## a free-standing (011) film of 8 cation layers cut from polar orthorhombic (Pca21) Hf0.5Zr0.5O2, polar axis c, Hf and Zr in alternate planes, with 2 H2O taken up on each face per 37 Å² cell
r2SCAN+rVV10 results
remark: the same calculation in HSE06 missed its lab check; it may have no barrier to the lower form; sensitive to the arrangement of H; only metastable; the k-mesh can miss a band edge
depth of the bulk valence band maximum below the vacuum level of the positive polar face: 4.80 eV
IP (bulk VBM, P⁻ surface): 6.94 eV

## gaseous AsF3, name: arsenic trifluoride
CCSD(T)//ωB97X-D3(BJ) results
IE_v: 12.87 eV

## Ni diffusion along the Σ9 (114)[1-10] symmetric tilt grain boundary in bcc W
RPBE results
remark: the same calculation in r2SCAN missed its lab check; may depend on the cell's width
nickel interstitial or interstitialcy migration barrier in the [22$\bar{1}$] direction: 4.20 eV

## amorphous InZnO_x (In/Zn = 5/1), O atom (bonded to 4 In; 3.24 Å from the defect) at an O vacancy holding one H (charge +1; as H on metal; the missing O was bonded to 3 In; nearest metals In at 2.1 Å, In at 2.3 Å, In at 2.5 Å, In at 3.1 Å and In at 3.2 Å)
HSE06 on r2SCAN geometries results
remark: such values missed their lab check; a learned potential made the glass
¹⁷O C_Q: 2.28 MHz

## initially clean bixbyite In$_{2}$O$_{3}$(111) with 6.8 O atoms per nm² each replaced by 2 Cl, 1.78 nm² cell
r2SCAN+rVV10 results
remark: a rebuilt layer, which a real surface needn't reach; from a provisional projection
mean ICOHP of the intact In–O back bonds before modification, for surface In bonded to 3 Cl of the added atoms: -3.13 eV
⟨ICOHP⟩ of intact In–O backbonds, after modification, surface In with 3 added Cl: -3.74 eV

## BN in F-43m, O on N's site, charge +1
HSE results
interatomic separation r(O-B) for the 4 B atoms closest to O: 1.63 Å
radial force constant k$_{r}$ between O and each of its 4 nearest B neighbours: -0.5 eV/Å²

## Hf$_{0.5}$Zr$_{0.5}$O$_{2}$:Ce (Pca2₁, Ce on 6.25% of cation sites), clamped to the polar phase's (001) plane at +1% biaxial strain, in its own lowest orientation, one quasi-random Hf15Zr15Ce2O64 cell
GGA-PBEsol results
remark: not checked against measurements
shortest axis of the pseudocubic unit cell: 5.032 Å
intermediate pseudocubic lattice parameter: 5.112 Å
longest pseudocubic lattice parameter: 5.313 Å

## Cl:Si(001)-2×1, band of the Ge-Cl stretch of Cl bonded to Ge (one mode per cell) at the reacting site before the step H(g) + Cl* → HCl(g) (at a surface Ge atom next to Ge), 2.4 nm² cell
rev-vdW-DF2 results
remark: not checked against measurements
per-cell infrared absorption intensity for light polarized normal to the surface: 7.5 km/mol

## cleavage of the Si-N bond in Si(NH$_{2}$)$_{3}$-N(SiH$_{3}$)$_{2}$ (Si3N4 cluster model) by aqueous HF in the presence of HCl, 3 further explicit waters, etchant at 1 mol/L, its parts already together, associative path
ωB97M-V/SMD//B3LYP-D4 results
remark: this method missed its lab check
Gibbs free energy of the reactant complex relative to the separated reactants at 25 °C: -32.4 kJ/mol
Gibbs free energy of the first transition state (Si-O bond formation) relative to the separated reactants at 25 °C: -17.2 kJ/mol
relative Gibbs energy of intermediate 1 (adduct, 25 °C, separated reactants = 0): -33.4 kJ/mol
G$_{rel}$ of the 2nd TS (2 H transfers, T = 25 °C, zero at isolated reactants): -32.6 kJ/mol
ΔG(IM2) relative to isolated reactants (adduct, T = 25 °C): -89.8 kJ/mol
Gibbs energy of the third reaction intermediate (adduct) minus the summed Gibbs energies of the individual reactants at 25 °C: -72.7 kJ/mol

## silicon solute at the Σ9 (221)[1$\bar{1}$0] coincidence-site-lattice symmetric tilt boundary in bcc molybdenum, one solute atom per 0.89 nm²
GGA-PBEsol results
remark: only its sign in r2SCAN was checked against measurements
Rice-Wang change in work of separation per solute atom, solute at its most stable site on either fracture surface (negative if embrittling): -0.15 eV

## melt-quenched amorphous InGaZnO$_{4}$ (quench rate 3 K/ps), Ga atom (bonded to 4 O; 3.92 Å from the defect) at an O vacancy holding one H (charge +1; as H on metal; the missing O was bonded to 2 In and 1 Zn; nearest metals Zn at 1.8 Å, In at 2.1 Å, In at 2.1 Å, Ga at 3.3 Å and Zn at 3.5 Å)
HSE06 on r2SCAN geometries results
remark: such values missed their lab check; a learned potential made the glass
⁷¹Ga quadrupolar coupling constant C_Q: -14.1 MHz

## cyclo[C(O)CH$_{2}$CHCHCHCHCHCH]* → cyclo[C(O)CHCHCHCHCHCHCH]* + H* on Cu(111)
r2SCAN+rVV10//rev-vdW-DF2 results
remark: not checked against measurements
ΔE of reaction with adsorbates at infinite separation: -0.01 eV

## formation of surface-bound ethylcyclopentadienyl and SiCl from adsorbed cyclo[C(CH$_{2}$CH$_{3}$)(SiCl)CHCHCHCH] on the Si termination of CoSi$_{2}$(111)
r2SCAN+rVV10//rev-vdW-DF2 results
remark: the same calculation in rev-vdW-DF2 missed its lab check
activation energy (E$_{a}$) relative to the adsorbed reactant state: 1.06 eV

## baddeleyite (ZrO$_{2}$), substitutional Si impurity at the Zr site adjacent to an O interstitial, in its lowest form at each charge
DD-r2SCAN results
remark: not checked against measurements
E(+1/0) - E$_{VBM}$: 1.62 eV
pressure derivative of the (+1/0) level position above the valence-band maximum: 1 meV/GPa
shift per unit pressure of the (+1/0) trap depth measured from the conduction band edge, E$_{C}$ − E$_{T}$: 1 meV/GPa

## bare Ir(111), reaction F* + H* → HF (ligand's removal by adsorbed hydrogen; following HF → F* + H*), 1.02 nm² cell
RPBE//r2SCAN+rVV10 results
remark: not checked against measurements
reaction energy with products at infinite separation: -0.33 eV
surface reaction energy excluding product desorption: -0.23 eV
desorption energy of the gaseous product: -0.11 eV

## In-Ga-Zn oxide (amorphous, 1:2:1 metal atomic ratio), O atom (bonded to 1 In, 1 Ga and 1 Zn; 3.40 Å from the defect) at an O vacancy (charge +2; the missing O was bonded to 2 In and 1 Ga; nearest metals In at 2.4 Å, Ga at 2.6 Å, Ga at 2.8 Å, In at 3.0 Å and Ga at 3.2 Å)
r²SCAN results
remark: not checked against measurements; a learned potential made the glass; without the cell's charged background, about 0.2 eV higher per unit of positive charge; with the core hole its sign may differ
initial-state O 1s core-level shift (CLS) from the mean O binding energy in the defect-free film: 0.02 eV
initial-state chemical shift of the O 1s XPS binding energy from the same atom's defect-free value: 0.17 eV